DFT results

Al₄Si₄TeS₃ (Pm, #6) by rVV10 (remark: doubtful) → electron effective mass m* 0.46 m_0